First-principles data

corundum (Al2O3), (N(O)–Si(Al)) defect complex, charge +1, spin 1/2, about C1 symmetry, nucleus: N with 1 Si at 1.80 Å and 3 Al at 1.93 to 2.16 Å, part of the defect and with the most spin by r2SCAN on HSE06 geometries (remark: in a test radical the isotropic part was over 25% off the all-electron value) -> ¹⁴N isotropic hyperfine coupling constant 46.8 MHz, ¹⁴N anisotropic hyperfine constant b (A∥ = a + 2b) 38.6 MHz
BN (F-43m), B on N's site, charge +3, spin 1/2, about C1 symmetry, nucleus: N with 4 B at 1.55 to 1.58 Å, 2.02 Å from the atom with the most spin by PBEsol on HSE06 geometries (remark: this charge is never the stable one) -> ¹⁴N isotropic hyperfine coupling constant 26.7 MHz, ¹⁴N anisotropic hyperfine constant b (A∥ = a + 2b) 6.25 MHz, ¹⁴N quadrupole coupling constant e²qQ/h 0.79 MHz, atomic spin population (Voronoi partitioning) 0.105 electrons
hexagonal GaN, (F(N)–Mg(Ga)) defect complex, charge 0, spin 1/2, about C1 symmetry, nucleus: N with 4 Ga at 1.94 to 1.96 Å, 1.96 Å from the atom with the most spin by r2SCAN on HSE06 geometries (remark: this charge is never the stable one; in a test radical the isotropic part was over 25% off the all-electron value) -> ¹⁴N isotropic hyperfine coupling constant 28.4 MHz, ¹⁴N anisotropic hyperfine constant b (A∥ = a + 2b) 3.00 MHz
sinoite (Si2N2O), (F(O)–P(Si)) defect complex, charge -1, spin 1/2, about C1 symmetry, nucleus: N with 2 Si at 1.66 to 1.67 Å and 1 P at 2.13 Å, 2.13 Å from the atom with the most spin by r2SCAN on HSE06 geometries (remark: this charge is never the stable one; in a test radical the isotropic part was over 25% off the all-electron value) -> ¹⁴N isotropic hyperfine coupling constant 63.6 MHz, ¹⁴N anisotropic hyperfine constant b (A∥ = a + 2b) 5.48 MHz
w-AlN, (Ge(Al)–Sc(Al)) defect complex, charge 0, spin 1/2, about C1 symmetry, nucleus: N with 2 Al at 1.84 to 1.86 Å, 1 Ge at 1.89 Å and 1 Sc at 2.08 Å, 1.89 Å from the atom with the most spin by PBEsol on HSE06 geometries (remark: this charge is never the stable one) -> ¹⁴N isotropic hyperfine coupling constant 35.4 MHz, ¹⁴N anisotropic hyperfine constant b (A∥ = a + 2b) 4.67 MHz, atomic spin population (Voronoi partitioning) 0.102 electrons
beta-Si3N4, (Hf(Si)–Si(N)) defect complex, charge -2, spin 1/2, on the N site with 3 Si at a mean 1.74 Å, about C1 symmetry, nucleus: N with 3 Si at 1.74 to 1.75 Å, 2.79 Å from the atom with the most spin by PBEsol on HSE06 geometries -> ¹⁴N isotropic hyperfine coupling constant 9.65 MHz, ¹⁴N anisotropic hyperfine constant b (A∥ = a + 2b) 1.88 MHz, ¹⁴N quadrupole coupling constant e²qQ/h -2.15 MHz, atomic spin population (Voronoi partitioning) 0.045 electrons
wurtzite ZnO (P63mc), Cu on Zn's site next to N on O's site, charge +3, spin 1/2, about Cs symmetry, nucleus: N with 1 O at 1.25 Å and 1 Cu at 1.88 Å, part of the defect and with the most spin by HSE06 hybrid DFT (remark: may be spin-contaminated) -> ¹⁴N isotropic hyperfine coupling constant 16.9 MHz, ¹⁴N anisotropic hyperfine constant b (A∥ = a + 2b) -32.0 MHz, ¹⁴N quadrupole coupling constant e²qQ/h -2.64 MHz, quadrupolar asymmetry parameter ηQ 0.59, atomic spin population (Voronoi partitioning) 1.063 electrons, s-orbital spin population in the atom's PAW sphere 0.020 electrons
ZrSiO4 (I41/amd), N on O's site, charge +3, spin 1, about C1 symmetry, nucleus: N with 1 O at 1.29 Å and 2 Zr at 2.54 to 2.89 Å, part of the defect and with the most spin by DD-PBE0 on HSE06 geometries (remark: this charge is never the stable one; a lower, rearranged state exists) -> ¹⁴N isotropic hyperfine coupling constant 29.9 MHz, ¹⁴N anisotropic hyperfine constant b (A∥ = a + 2b) -21.9 MHz, ¹⁴N quadrupole coupling constant e²qQ/h 2.40 MHz, atomic spin population (Voronoi partitioning) 1.507 electrons
β-Ga2O3 (C2/m, monoclinic), (N(O)–Ga(i)) defect complex, charge +1, spin 1/2, on the O site with 3 Ga at a mean 1.87 Å, about Cs symmetry, nucleus: N with 4 Ga at 1.87 to 1.98 Å, part of the defect, 1.96 Å from the atom with the most spin by HSE06 hybrid DFT (remark: this charge is never the stable one) -> ¹⁴N isotropic hyperfine coupling constant -0.67 MHz, ¹⁴N anisotropic hyperfine constant b (A∥ = a + 2b) 0.11 MHz, ¹⁴N quadrupole coupling constant e²qQ/h -1.29 MHz, quadrupolar asymmetry parameter ηQ 0.00, atomic spin population (Voronoi partitioning) -0.002 electrons, net p-electron spin within the atom's projector augmented-wave sphere -0.002 electrons
alpha-quartz GeO2 (P3_121, trigonal), (N(O)–N(O)) defect complex, charge +1, spin 1/2, about C1 symmetry, nucleus: N with 1 N at 1.35 Å and 2 Ge at 1.95 to 1.96 Å, part of the defect and with the most spin by r2SCAN on HSE06 geometries (remark: in a test radical the isotropic part was over 25% off the all-electron value) -> ¹⁴N isotropic hyperfine coupling constant 40.7 MHz, ¹⁴N anisotropic hyperfine constant b (A∥ = a + 2b) 26.3 MHz
cubic diamond (C), (N(C)–S(C)) defect complex, charge 0, spin 1/2, about Cs symmetry, nucleus: N with 3 C at 1.44 to 1.45 Å, part of the defect, 2.13 Å from the atom with the most spin by DD-PBE0 on HSE06 geometries (remark: this charge is never the stable one) -> ¹⁴N isotropic hyperfine coupling constant 0.37 MHz, ¹⁴N anisotropic hyperfine constant b (A∥ = a + 2b) 0.60 MHz, ¹⁴N quadrupole coupling constant e²qQ/h -8.45 MHz, atomic spin population (Voronoi partitioning) 0.016 electrons
HfO2 (Pca21), Mg on Hf's site next to N on O's site, charge +2, spin 1/2, on the O site with 3 Hf at a mean 2.10 Å, about C1 symmetry, nucleus: N with 2 O at 1.34 to 1.36 Å, 1 Mg at 2.29 Å and 1 Hf at 2.31 Å, part of the defect and with the most spin by HSE06 hybrid DFT (remark: the electron may be partly the host's own) -> ¹⁴N isotropic hyperfine coupling constant 35.9 MHz, ¹⁴N anisotropic hyperfine constant b (A∥ = a + 2b) 36.7 MHz, ¹⁴N quadrupole coupling constant e²qQ/h 4.67 MHz, quadrupolar asymmetry parameter ηQ 0.35, atomic spin population (Voronoi partitioning) 0.597 electrons, s-orbital spin population in the atom's PAW sphere 0.020 electrons
InGaZnO4 (P2/m, monoclinic), (N(O)–W(In)) defect complex, Ga and Zn ordered in rows, charge +1, spin 1/2, on the In site with 6 O at a mean 2.19 Å and the O site with 1 Ga and 3 In at a mean 2.15 Å, about Cs symmetry, nucleus: N with 1 W at 1.80 Å, 1 Ga at 2.04 Å and 2 In at 2.37 Å, part of the defect, 1.8 Å from the atom with the most spin by DD-PBE0 on HSE06 geometries (remark: sensitive to the k-mesh) -> ¹⁴N isotropic hyperfine coupling constant -3.36 MHz, ¹⁴N anisotropic hyperfine constant b (A∥ = a + 2b) 1.40 MHz, ¹⁴N quadrupole coupling constant e²qQ/h -1.97 MHz, atomic spin population (Voronoi partitioning) -0.035 electrons
monoclinic ZrO2 (P2_1/c, monoclinic), (Ga(Zr)–N(O)) defect complex, charge +1, spin 1/2, on the O site with 3 Zr at a mean 2.09 Å, about C1 symmetry, nucleus: N with 1 O at 1.38 Å, 1 Ga at 1.93 Å and 2 Zr at 2.23 to 2.95 Å, part of the defect and with the most spin by DD-PBE0 on HSE06 geometries (remark: this charge is never the stable one) -> ¹⁴N isotropic hyperfine coupling constant 32.0 MHz, ¹⁴N anisotropic hyperfine constant b (A∥ = a + 2b) 40.7 MHz, ¹⁴N quadrupole coupling constant e²qQ/h -5.63 MHz, atomic spin population (Voronoi partitioning) 0.776 electrons
diamond cubic Si, (N(Si)–S(Si)) defect complex, charge 0, spin 1/2, about C3v symmetry, nucleus: N with 3 Si at 1.83 Å, part of the defect, 4.48 Å from the atom with the most spin by r2SCAN on HSE06 geometries (remark: the cell is far too small for this state; sensitive to the k-mesh; in a test radical the isotropic part was over 25% off the all-electron value) -> ¹⁴N isotropic hyperfine coupling constant 23.2 MHz, ¹⁴N anisotropic hyperfine constant b (A∥ = a + 2b) 0.41 MHz